Calculated properties

* dissociative electron attachment to gas-phase RuF(CO)3 yielding F⁻ and Ru(CO)3: CCSD(T)//ωB97X-D3(BJ) (remark: not checked against measurements) thermochemical reaction threshold ΔE(0 K) 0.83 eV
* gas-phase ZnCl(NSi2H6) fragmenting into Zn(NSi2H6) and atomic chlorine: ωB97M-V//ωB97X-D3(BJ) (remark: not checked against measurements) bond dissociation energy at 0 K 4.54 eV